amorphous In-Ga-Zn oxide (In:Ga:Zn = 2:3:1), O atom (bonded to 2 In and 2 Ga; 2.97 Å from the defect) at interstitial H (charge +1; as a hydroxyl; nearest metals Ga at 2.4 Å, Ga at 2.5 Å, Ga at 3.2 Å, Ga at 3.2 Å and In at 3.5 Å) by HSE06 on r2SCAN geometries (remark: such values missed their lab check; a learned potential made the glass; includes a lasting rearrangement of the glass) -> C_Q(¹⁷O) -3.51 MHz
MoP (space group #187), Ni solute, element-rich limits at μi = μi(pure element) or where a vacancy formation energy reaches zero, other compounds neglected by RPBE on r2SCAN geometries (remark: the same calculation in r2SCAN missed its lab check; this route is in doubt) -> activation energy for P-vacancy-mediated diffusion at equilibrium under Mo-rich conditions, referenced to the most stable site 3.27 eV, equilibrium activation energy Q for diffusion via P vacancies in the P-rich limit, measured from its lowest-energy site 6.65 eV
p(2×2) asymmetric-dimer reconstruction of clean Ge(100), C atom (in CH3; bonded to 3 H, and to Ge of the surface) of the adsorbed product of the step AlMe2(OiPr) → AlMe(OiPr)* + Me*, coverage 0.78 × 10¹⁴ cm⁻² by PBEsol ΔSCF on r2SCAN+rVV10 geometries (remark: its lab check passed, but had no case like this; the product may have lower forms) -> C 1s binding energy (referenced to the vacuum level of the adsorbate-free surface, calibrated to one measured line) 288.63 eV
rock salt AlN with P on 4.17% of the anion sites, unstrained Al48P2N46 supercell by DFT (r2SCAN) (remark: the same calculation in r2SCAN+rVV10 missed its lab check) -> energy above the wurtzite phase 439.0 meV per formula unit
Mo3Al (space group #223), Ga(Mo) by RPBE on r2SCAN geometries (remark: not checked against measurements) -> solution energy of Ga relative to bulk Ga and bulk Mo 1.29 eV
bare GaN(10-10), C atom (bonded to 3 H and N; one of 8 alike) of intact adsorbed Ti(NMe2)4, coverage 1.01 per nm² by PBEsol ΔSCF on r2SCAN+rVV10 geometries (remark: its lab check passed, but had no case like this; partly dissociated, with a bond stretched by over 18%) -> C 1s binding energy (referenced to the vacuum level of the adsorbate-free surface, calibrated to one measured line) 290.56 eV
reaction Ni(acac)2* → Ni(acac)* + acac* on Ni/Si-terminated NiSi(111) precovered with 2.6 N(CH3)2 per nm², 1.54 nm² cell, acac: acetylacetonate by harmonic transition-state theory on RPBE//rev-vdW-DF2 (remark: the layer rearranges into a higher form than its reference, and a lower one may exist; a lower path may have been missed; any barrier to entering the layer is left out; may be too fast, as any rise to the separated fragments isn't counted; DFT didn't follow the whole path) -> log10 of the reactive sticking probability at 300 °C, assuming no blocking by the layer -27.3
the reaction Ir(cod)(Cp)* + O* → Ir(Cp)* + cyclo[CH(O)CH2CH2CHCHCH2CH2CH]* on Ir(211), cod: 1,5-cyclooctadiene by r2SCAN+rVV10//rev-vdW-DF2 (remark: this method puts whole depositions too far uphill; an adsorbate's ring lies on the surface, and has nearly left its metal) -> reaction energy with each species adsorbed separately -0.88 eV
ligand-exchange pathway from IrH2F4 + BH3 to IrH3F3 + BH2F in the gas phase by ωB97X-D3(BJ) (remark: a species has a lower, rearranged form; a species is a high-lying quartet, not what would really form) -> entropy of reaction at 298 K and 1 bar 22.9 J/(mol K), zero-point vibrational energy contribution to the heat of reaction 4.2 kJ mol⁻¹
deposition of solid Pt from gaseous Pt(CH3)2(CO)2 and H2O by Pt(CH3)2(CO)2 + 2 H2O → Pt + 4 CO + 5 H2, with all other species gaseous by optB88-vdW//rev-vdW-DF2 (remark: this method missed its lab check, putting depositions too far uphill) -> electronic contribution to the reaction energy 4.46 eV, ΔG_rxn (200 °C, each gas at 1 bar) -0.14 eV, ΔG_rxn (300 °C, each gas at 1 bar) -0.87 eV, ΔG_rxn (400 °C, each gas at 1 bar) -1.61 eV
Hf0.5Zr0.5O2 (polar orthorhombic, No. 29) doped with Al and V on 9.38% and 9.38% of the cation sites respectively, 0 GPa, Hf13Zr13Al3V3O64 quasirandom supercell, single configuration, single domain, 1-axis on the long axis, 3-axis on the polarization vector as defined from cubic fluorite by DFT (LDA) (remark: not checked against measurements) -> piezoelectric tensor component e31 -1.78 C/m2, piezoelectric tensor component e32 -2.33 C/m2, piezoelectric tensor component e15 -0.38 C/m2, piezoelectric tensor component e24 0.74 C/m2
ZB GaAs, Cu(Ga)-Li(i) complex, energetically preferred configuration in each charge state by hybrid DFT (HSE06) -> lowest eigenvalue of the elastic dipole tensor in charge state 0 (positive for lattice expansion) -3.4 eV, P2 (q = 0), elastic dipole tensor eigenvalue with P1 ≤ P2 ≤ P3 (positive for expansion) 2.7 eV, maximum eigenvalue of the elastic dipole tensor Pij for q = 0 (positive = expansive) 2.8 eV